Simulation summary

We ran harmonic transition-state theory on r2SCAN+rVV10//rev-vdW-DF2 on the reaction Mo(CH3NCH2)(N(CH3)2)3* → Mo(N(CH3)2)3* + CH3NCH2* on Si-terminated hexagonal MoSi2(10-11) (remark: the same calculation in rev-vdW-DF2 missed its lab check on barriers; no saddle, as the path falls straight to the products) and found that its log10(k_f/s⁻¹) at 200 °C is 12.8, its log10(k_f/s⁻¹) at 300 °C is 12.9, its log10(k_f/s⁻¹) at 400 °C is 13.0 and its log10 of the reverse rate coefficient in s⁻¹ per surface site at 300 °C, for unit coverages of the reacting species is 0.0.

We ran harmonic transition-state theory on optB88-vdW//rev-vdW-DF2 on the reaction Ti(CH3CH(CH3)O)2* + H* → Ti(CH3CH(CH3)O)* + CH3CH(CH3)OH* on N/Ti-terminated TiN(100) (remark: the same calculation in rev-vdW-DF2 missed its lab check on barriers) and found that its log10 of the forward rate constant in s⁻¹ at 200 °C, per site at unit coverages is -14.1, its log10 of the forward rate constant in s⁻¹ at 300 °C, per site at unit coverages is -9.2, its log10 of the forward rate constant in s⁻¹ at 400 °C, per site at unit coverages is -5.9 and its log10 of the reverse rate coefficient in s⁻¹ per surface site at 300 °C, for unit coverages of the reacting species is 10.9.

When HI* + O* → OH* + I* over Ru(0001) at an O precoverage of 11.8 per nm² (slab area 1.02 × 10⁻¹⁴ cm² per cell) is calculated with harmonic transition-state theory on optB88-vdW//rev-vdW-DF2 (remark: the same calculation in rev-vdW-DF2 missed its lab check on clean surfaces' barriers), the log10 of the forward rate constant in s⁻¹ at 200 °C, per site at unit coverages is 9.2, the log10 of the forward rate constant in s⁻¹ at 300 °C, per site at unit coverages is 9.8, the log10 of the forward rate constant in s⁻¹ at 400 °C, per site at unit coverages is 10.2 and the log10 of the reverse rate coefficient in s⁻¹ per surface site at 300 °C, for unit coverages of the reacting species is 1.2.

When the elementary step Ti(CH₃)Cl₃* + SiI₃* → Ti(CH₃)Cl₂* + SiClI₃* on Si-terminated C54-TiSi₂(111) is calculated with harmonic transition-state theory on rev-vdW-DF2 (remark: this method missed its lab check on barriers; close to its periodic image, so may depend on the cell's size; further bonds break past the saddle), the log10 of the forward rate constant in s⁻¹ at 200 °C, per site at unit coverages is 0.2, the log10 of the forward rate constant in s⁻¹ at 300 °C, per site at unit coverages is 2.4 and the log10 of the forward rate constant in s⁻¹ at 400 °C, per site at unit coverages is 4.1.

We ran harmonic transition-state theory on rev-vdW-DF2 on the bond scission step C₂H₂* → CHC* + H* on the Al/Ni-terminated (110) facet of NiAl decorated with Al adatoms at 12.8 nm⁻² (slab area 0.94 × 10⁻¹⁴ cm² per cell) (remark: this method missed its lab check on clean surfaces' barriers; the barrier may be too high, as the path starts above the reactants' lowest state) and found that its log10(k_f/s⁻¹) at 200 °C is -0.8, its log10(k_f/s⁻¹) at 300 °C is 1.6, its log10(k_f/s⁻¹) at 400 °C is 3.4 and its log10 of the reaction probability per incident gas molecule at 300 °C is 0.0.

We ran harmonic transition-state theory on optB88-vdW//rev-vdW-DF2 on Mo(PF₃)₃* dissociation into Mo(PF₃)₂* and PF₃* on Mo(110) (remark: the same calculation in rev-vdW-DF2 missed its lab check on barriers; the saddle is mainly another motion than the bond's breaking) and found that its log10(k_f/s⁻¹) at 200 °C is 9.6, its log10(k_f/s⁻¹) at 300 °C is 10.2, its log10(k_f/s⁻¹) at 400 °C is 10.6 and its log10 of the reverse rate coefficient in s⁻¹ per surface site at 300 °C, for unit coverages of the reacting species is 2.0.

We ran harmonic transition-state theory on r2SCAN+rVV10//rev-vdW-DF2 on the decomposition of surface-bound CH₂CHCHCH₂O to surface-bound CH₂CHCHCH₂ and oxygen adatom on Ir(211) (remark: the same calculation in rev-vdW-DF2 missed its lab check on barriers) and found that its log10(k_f/s⁻¹) at 200 °C is 0.6, its log10(k_f/s⁻¹) at 300 °C is 3.0, its log10(k_f/s⁻¹) at 400 °C is 4.6 and its log10 of the reverse rate coefficient in s⁻¹ per surface site at 300 °C, for unit coverages of the reacting species is -5.4.

When CH₃CH(CH₂)CH₃ transfer from adsorbed Al(CH₃CH(CH₂)CH₃)2Cl to the Al-terminated RuAl(100) surface to leave adsorbed Al(CH₃CH(CH₂)CH₃)Cl is calculated with harmonic transition-state theory on r2SCAN+rVV10//rev-vdW-DF2 (remark: the same calculation in rev-vdW-DF2 missed its lab check on barriers), the log10(k_f/s⁻¹) at 200 °C is 1.4, the log10(k_f/s⁻¹) at 300 °C is 3.4, the log10(k_f/s⁻¹) at 400 °C is 4.9, the log10 of the reverse rate coefficient in s⁻¹ per surface site at 300 °C, for unit coverages of the reacting species is 7.0 and the log10 of the reaction probability per incident gas molecule at 300 °C is 0.0.

We ran harmonic transition-state theory on r2SCAN+rVV10//rev-vdW-DF2 on MoNF₄* + H* → MoNF₃* + HF* on the Mo/N-terminated β-Mo₂N(001) surface (remark: the same calculation in rev-vdW-DF2 missed its lab check on barriers) and found that its log10 of the forward rate constant in s⁻¹ at 200 °C, per site at unit coverages is -4.2, its log10 of the forward rate constant in s⁻¹ at 300 °C, per site at unit coverages is -1.0, its log10 of the forward rate constant in s⁻¹ at 400 °C, per site at unit coverages is 1.2 and its log10 of the reverse rate coefficient in s⁻¹ per surface site at 300 °C, for unit coverages of the reacting species is 7.2.

We ran harmonic transition-state theory on RPBE//rev-vdW-DF2 on the reaction Al(EtCp)Cl* → Al(EtCp)* + Cl* on Al/Ir-terminated IrAl(110) and found that its log10(k_f/s⁻¹) at 200 °C is -4.0, its log10(k_f/s⁻¹) at 300 °C is -1.2, its log10(k_f/s⁻¹) at 400 °C is 0.7 and its log10 of the reverse rate coefficient in s⁻¹ per surface site at 300 °C, for unit coverages of the reacting species is -1.1.

When the decomposition of chemisorbed or physisorbed CH₃N(CH₂)CH₃ to surface-bound CH₃N(CH)CH₃ and H on Al/Co-terminated CoAl(110) is calculated with harmonic transition-state theory on r2SCAN+rVV10//rev-vdW-DF2 (remark: the same calculation in rev-vdW-DF2 missed its lab check on barriers; the slab's lower magnetic state isn't used), the log10(k_f/s⁻¹) at 200 °C is 11.4, the log10(k_f/s⁻¹) at 300 °C is 11.8, the log10(k_f/s⁻¹) at 400 °C is 12.0 and the log10 of the reverse rate coefficient in s⁻¹ per surface site at 300 °C, for unit coverages of the reacting species is 7.8.

When cyclo[CCH₂CH₂CHCHCH₂CHCH]* → cyclo[CCCH₂CH₂CHCHCH₂CH]* + H* on Rh(211) is calculated with harmonic transition-state theory on optB88-vdW//rev-vdW-DF2 (remark: the same calculation in rev-vdW-DF2 missed its lab check on barriers), the log10(k_f/s⁻¹) at 200 °C is 7.1, the log10(k_f/s⁻¹) at 300 °C is 8.2, the log10(k_f/s⁻¹) at 400 °C is 9.0 and the log10 of the reverse rate coefficient in s⁻¹ per surface site at 300 °C, for unit coverages of the reacting species is 6.1.

We ran harmonic transition-state theory on optB88-vdW//rev-vdW-DF2 on the dissociation of adsorbed Ta(NH)F to adsorbed TaF and NH on N-terminated ε-TaN(101̄1) (remark: the same calculation in rev-vdW-DF2 missed its lab check on barriers; the saddle has no imaginary mode on a rigid slab) and found that its log10(k_f/s⁻¹) at 200 °C is 4.8, its log10(k_f/s⁻¹) at 300 °C is 6.1, its log10(k_f/s⁻¹) at 400 °C is 7.1 and its log10 of the reverse rate coefficient in s⁻¹ per surface site at 300 °C, for unit coverages of the reacting species is 7.9.

We ran harmonic transition-state theory on RPBE//rev-vdW-DF2 on the decomposition of surface-bound NH₂N to surface-bound NH₂ and nitrogen adatom on W(110) and found that its log10(k_f/s⁻¹) at 200 °C is 9.6, its log10(k_f/s⁻¹) at 300 °C is 10.3, its log10(k_f/s⁻¹) at 400 °C is 10.8 and its log10 of the reverse rate coefficient in s⁻¹ per surface site at 300 °C, for unit coverages of the reacting species is -7.6.

We ran harmonic transition-state theory on RPBE//rev-vdW-DF2 on the decomposition of chemisorbed or physisorbed CNH to surface-bound CN and H on Hf/N-terminated HfN(100) (remark: the program warned about an electronic state) and found that its log10(k_f/s⁻¹) at 200 °C is 6.7, its log10(k_f/s⁻¹) at 300 °C is 7.9, its log10(k_f/s⁻¹) at 400 °C is 8.8 and its log10 of the reverse rate coefficient in s⁻¹ per surface site at 300 °C, for unit coverages of the reacting species is -2.9.

When the reaction SiF2N(CH3)2* → N(CH3)2* + SiF2* on Si-terminated CoSi2(111) is calculated with harmonic transition-state theory on r2SCAN+rVV10//rev-vdW-DF2 (remark: the same calculation in rev-vdW-DF2 missed its lab check on barriers), the log10(k_f/s⁻¹) at 200 °C is 3.3, the log10(k_f/s⁻¹) at 300 °C is 5.0, the log10(k_f/s⁻¹) at 400 °C is 6.3 and the log10 of the reverse rate coefficient in s⁻¹ per surface site at 300 °C, for unit coverages of the reacting species is 9.2.

We ran harmonic transition-state theory on optB88-vdW//rev-vdW-DF2 on the reaction SiI₂OH* → SiI₂* + OH* on Ru/Si-terminated CsCl-type RuSi(110) (remark: the same calculation in rev-vdW-DF2 missed its lab check on barriers) and found that its log10(k_f/s⁻¹) at 200 °C is 0.8, its log10(k_f/s⁻¹) at 300 °C is 2.8, its log10(k_f/s⁻¹) at 400 °C is 4.3 and its log10 of the reverse rate coefficient in s⁻¹ per surface site at 300 °C, for unit coverages of the reacting species is 11.3.

We ran harmonic transition-state theory on rev-vdW-DF2 on the Si₃H₈* → SiH₃SiH₂SiH₂* + H* step on the Ni-terminated δ-Ni₂Si(100) slab (axes b < a < c) (remark: this method missed its lab check on barriers; an adsorbate has partly split; the barrier may be too low, as DFT didn't follow the whole path; it probably has a faster way to split) and found that its log10(k_f/s⁻¹) at 200 °C is 13.0, its log10(k_f/s⁻¹) at 300 °C is 13.1, its log10(k_f/s⁻¹) at 400 °C is 13.1 and its log10 of the reverse rate coefficient in s⁻¹ per surface site at 300 °C, for unit coverages of the reacting species is 7.3.

We ran harmonic transition-state theory on rev-vdW-DF2 on the reaction CH3C(C)CH2* → CH3C(C)CH* + H* on Si-terminated TaSi2(10-12) (remark: this method missed its lab check on barriers; the surface itself rearranges) and found that its log10(k_f/s⁻¹) at 200 °C is 7.0, its log10(k_f/s⁻¹) at 300 °C is 8.0 and its log10(k_f/s⁻¹) at 400 °C is 8.7.

We ran harmonic transition-state theory on rev-vdW-DF2 on Al(CH₃CH(CH₂)CH₃)(CH₃)* → Al(CH₃)* + CH₃CH(CH₂)CH₃* on the Al-terminated γ-TiAl(110) surface (remark: this method missed its lab check on barriers; no saddle, as the path falls straight to the products) and found that its log10(k_f/s⁻¹) at 200 °C is 12.3, its log10(k_f/s⁻¹) at 300 °C is 12.4, its log10(k_f/s⁻¹) at 400 °C is 12.5 and its log10 of the reverse rate coefficient in s⁻¹ per surface site at 300 °C, for unit coverages of the reacting species is 10.7.